crystal; system; theory; remark; ¹¹⁵In NQCC (C_Q) [MHz]; asymmetry parameter η of the electric field gradient tensor
amorphous InGaZnO4; "In atom (neighbours O at 2.04, 2.11 and 2.12 Å; H at 1.71 Å; nearest metal In at 3.23 Å; 1.71 Å from the defect) at an O vacancy holding one H (charge -1; as H on metal; the missing O was bonded to 3 In and 1 Zn; nearest metals Zn at 1.6 Å, In at 1.9 Å, In at 2.4 Å, In at 2.4 Å and Ga at 3.5 Å)"; LAK on r2SCAN geometries; "such values missed their lab check, which had only other elements; a learned potential made the glass; metals trap two of the electrons, and in HSE06 such forms are almost never as stable as charge +1"; -399; 0.63